Computed values

PET-MAD-S 1.6 (machine-learned potential) predicts that Ca2Cu2PAs in P-6m2 has a lowest Γ-point phonon frequency excluding acoustic modes (imaginary reported as negative) of 91.53 cm^-1. EAM (force field) predicts that AuCu8 in I4/mmm has a lowest Γ-point phonon frequency excluding acoustic modes (imaginary reported as negative) of 108.5 cm^-1. SevenNet-0 (machine-learned potential) gives MnPd4Al5 in P4/mmm a lowest Γ-point phonon frequency excluding acoustic modes (imaginary reported as negative) of 53.75 cm^-1. PBEsol gives Pt3Ni7 in Pmm2 a lowest Γ-point phonon frequency excluding acoustic modes (imaginary reported as negative) of 56.29 cm^-1. SevenNet-l3i5 (machine-learned potential) gives Zr2Co2Al in Immm a lowest Γ-point phonon frequency excluding acoustic modes (imaginary reported as negative) of 90.73 cm^-1. rVV10 gives VPt2SSe5 in Cm a lowest Γ-point phonon frequency excluding acoustic modes (imaginary reported as negative) of 52.77 cm^-1. r2SCAN predicts that Fe5As in Cmmm (remark: doubtful: it relaxed to a cell whose proportions differ from the given one's by over 8%) has a lowest Γ-point phonon frequency excluding acoustic modes (imaginary reported as negative) of 97.01 cm^-1. r2SCAN predicts that Co2NiCu in P3m1 has a lowest Γ-point phonon frequency excluding acoustic modes (imaginary reported as negative) of 90.46 cm^-1. PBEsol predicts that MgSc4AgZn2 in R-3m has a lowest Γ-point phonon frequency excluding acoustic modes (imaginary reported as negative) of 63.89 cm^-1. MACE-MPA-0 (machine-learned potential) predicts that Pt5Pd3 in P4/mmm has a lowest Γ-point phonon frequency excluding acoustic modes (imaginary reported as negative) of 42.21 cm^-1. PET-OMat-S (machine-learned potential) predicts that TaRh8 in I4/mmm has a lowest Γ-point phonon frequency excluding acoustic modes (imaginary reported as negative) of 118.3 cm^-1. LDA gives BaSrSbI in R3m a lowest Γ-point phonon frequency excluding acoustic modes (imaginary reported as negative) of 63.09 cm^-1. SevenNet-0 (machine-learned potential) gives ZrCu2Ga in Fm-3m a lowest Γ-point phonon frequency excluding acoustic modes (imaginary reported as negative) of 104.2 cm^-1. PBEsol gives TaW6 in I4/mmm a lowest Γ-point phonon frequency excluding acoustic modes (imaginary reported as negative) of 80.11 cm^-1. PBEsol predicts that Ag4CuIn in Amm2 has a lowest Γ-point phonon frequency excluding acoustic modes (imaginary reported as negative) of 47.39 cm^-1. MACE-MPA-0 (machine-learned potential) predicts that Ti4CN3 in P2/c has a lowest Γ-point phonon frequency excluding acoustic modes (imaginary reported as negative) of 170.6 cm^-1.